Calculated properties

* Cd3BeO4 [Pmn21]: HSE06 calculated band-gap energy 1.9 eV
* CaMo3Se4 (calcium molybdenum selenide) [P-1]: HSE06 calculated direct gap E_g^dir 1.78 eV, calculated band gap in the presence of spin-orbit coupling 1.69 eV